HSE03 gives Ge substituting for Ga in In3GaAs4 (space group P3m1) (1 in 4) a theoretical E_gap (HOMO-LUMO) of 0.000 eV.
DFT-HSE06 gives substitutional ruthenium on the lithium site in LiLa2FeO6 (space group R-3, #148) (on 1 of 4 sublattice sites) (remark: not the ground state) a theoretical E_gap (HOMO-LUMO) of 2.162 eV, a net magnetic moment of the simulation cell (spin only) of 17 Bohr magnetons and a largest single-site spin moment (m_max) of 3.350 Bohr magnetons.
DFT-HSE06 predicts that neutral interstitial oxygen in K3NiO2 (space group P42/mnm, #136) (simulation box of 24 atoms) has a theoretical E_gap (HOMO-LUMO) of 1.087 eV, a net magnetic moment of the simulation cell (spin only) of 6 Bohr magnetons and a largest single-site spin moment (m_max) of 1.512 Bohr magnetons.
HSE06+D3(BJ) gives substitutional antimony on the selenium site (next to 3 Zr) in ZrSn3S6Se2 (space group P3m1, #156) (on 1 of 6 sublattice sites) (remark: doubtful: a missing or small moment may come from starting with too little spin, or none) a theoretical E_gap (HOMO-LUMO) of 0.000 eV, a net magnetic moment of the simulation cell (spin only) of 0.000 Bohr magnetons and a largest single-site spin moment (m_max) of 0.000 Bohr magnetons.
HSEsol gives Ta4Nb3N7 (space group P-6m2) a theoretical E_gap (HOMO-LUMO) of 0.000 eV.
HSE03 predicts that Cl substituting for O (3-fold site) in a sheet of MnTeMoO6 (1 in 24) (remark: not the ground state) has a theoretical E_gap (HOMO-LUMO) of 1.378 eV, a net magnetic moment of the simulation cell (spin only) of 21 Bohr magnetons and a largest single-site spin moment (m_max) of 4.388 Bohr magnetons.
OFR2 predicts that substitutional scandium on the hafnium site (site 2 of 4) in Hf4S5Se3 (space group P3m1, #156) (on 1 of 12 sublattice sites) has a theoretical E_gap (HOMO-LUMO) of 0.000 eV.
DFT-r2SCAN predicts that substitutional palladium on the germanium site in Ge2As2Te5 (space group P-3m1, #164) (25% Pd-doped) has a theoretical E_gap (HOMO-LUMO) of 0.000 eV.
AM05 predicts that TaNb4V2N7 (space group P-6m2, #187) has a theoretical E_gap (HOMO-LUMO) of 0.000 eV.
DFT (LDA) predicts that substitutional chlorine on the sulfur site (site 1 of 4) in hexagonal zinc indium sulfide (space group P-3m1, #164) (on 1 of 24 sublattice sites) has a theoretical E_gap (HOMO-LUMO) of 0.000 eV.
DFT-HSE06 predicts that a neutral F vacancy (site 2 of 2) in AgVF6 (space group P42/mcm) (32-atom cell) has a theoretical E_gap (HOMO-LUMO) of 1.570 eV, a net magnetic moment of the simulation cell (spin only) of 1 Bohr magnetons and a largest single-site spin moment (m_max) of 0.810 Bohr magnetons.
SOGGA gives Sb substituting for Te (site 1 of 2) in Cu2HgSiSTe3 (space group Cm) (1 in 12) a theoretical E_gap (HOMO-LUMO) of 0.000 eV.
DFT-HSE06 predicts that RbH4VO2F4 (space group C2/c, #15) has a theoretical E_gap (HOMO-LUMO) of 3.735 eV and a largest single-site spin moment (m_max) of 1.637 Bohr magnetons.
DFT-HSE06 gives substitutional iron on the vanadium site in Ta2NbVN4 (space group P-6m2, #187) (on 1 of 4 sublattice sites) (remark: doubtful: the cell isn't fully relaxed) a theoretical E_gap (HOMO-LUMO) of 0.000 eV, a net magnetic moment of the simulation cell (spin only) of 3 Bohr magnetons and a largest single-site spin moment (m_max) of 3.538 Bohr magnetons.
optB86b-vdW gives substitutional silicon on the boron site (4-fold site) in B2NP (space group Pmn21, #31) (on 1 of 32 sublattice sites) a theoretical E_gap (HOMO-LUMO) of 0.000 eV.
DFT-r2SCAN gives substitutional lithium on the tin site in Sn6SiO8 (space group I-4m2, #119) (on 1 of 12 sublattice sites) a theoretical E_gap (HOMO-LUMO) of 0.000 eV.
DFT-r2SCAN gives stannite Cu2HgSnSe4 (space group I-42m, #121) a theoretical E_gap (HOMO-LUMO) of 0.000 eV.
DFT-HSE06 predicts that substitutional germanium on the selenium site in stannite copper cadmium tin selenide (on 1 of 16 sublattice sites) has a theoretical E_gap (HOMO-LUMO) of 0.000 eV.
DFT (LDA) gives substitutional strontium on the barium site in tetragonal BaCu2S2 (on 1 of 5 sublattice sites) a theoretical E_gap (HOMO-LUMO) of 0.534 eV.
HISS predicts that TiPdSi (space group Pnma, #62) has a theoretical E_gap (HOMO-LUMO) of 0.000 eV.
r2SCAN+rVV10 gives Sb substituting for Sn (site 2 of 2) in Sn2PtS3Se3 (space group P3m1) (1 in 8) (remark: doubtful: the moment doesn't fit the electron count, so bands are partly filled on this k-mesh) a theoretical E_gap (HOMO-LUMO) of 0.000 eV.
MS-B86bl predicts that Cd4HgSTe4 (space group R3m, #160) has a theoretical E_gap (HOMO-LUMO) of 0.126 eV.
M08-SO gives neutral lithium in an interstitial position in RbMgBiCl6 (space group P312, #149) (simulation box of 27 atoms) a theoretical E_gap (HOMO-LUMO) of 4.209 eV, a net magnetic moment of the simulation cell (spin only) of 1 Bohr magnetons and a largest single-site spin moment (m_max) of 0.506 Bohr magnetons.
DSH gives B substituting for Ge in thortveitite-type Sc2Ge2O7 (space group C2/m) (1 in 6) a theoretical E_gap (HOMO-LUMO) of 4.302 eV, a net magnetic moment of the simulation cell (spin only) of 1 Bohr magnetons and a largest single-site spin moment (m_max) of 0.593 Bohr magnetons.
rVV10 predicts that substitutional bromine on the sulfur site (site 5 of 6) in anorpiment (arsenic trisulfide) (space group P-1, #2) (on 1 of 24 sublattice sites) has a theoretical E_gap (HOMO-LUMO) of 0.374 eV.
AK13 gives substitutional iron on the tantalum site in double perovskite strontium aluminum tantalate (space group Fm-3m, #225) (on 1 of 4 sublattice sites) a theoretical E_gap (HOMO-LUMO) of 1.155 eV.
DFT-r2SCAN gives a neutral oxygen vacancy (site 8 of 10) in TaNbV2O10 (space group P1, #1) (simulation box of 28 atoms) a theoretical E_gap (HOMO-LUMO) of 0.416 eV.
DFT-PBEsol predicts that chromium disilicide (space group Fddd, #70) has a theoretical E_gap (HOMO-LUMO) of 0.000 eV.
B3LYP predicts that stannite copper cadmium tin sulfide has a theoretical E_gap (HOMO-LUMO) of 1.271 eV.
DFT-HSE06 predicts that neutral gallium on the phosphorus site (site 3 of 3) in Ga6NP3As2 (space group Pm, #6) (simulation box of 24 atoms) has a theoretical E_gap (HOMO-LUMO) of 0.000 eV.
DFT-PBEsol gives In5Ga2PSb6 (space group R3m, #160) a theoretical E_gap (HOMO-LUMO) of 0.000 eV.
DFT (LDA) gives substitutional gold on the cadmium site (site 1 of 5) in Cd5ZnSe6 (space group P1, #1) (on 1 of 10 sublattice sites) a theoretical E_gap (HOMO-LUMO) of 0.000 eV.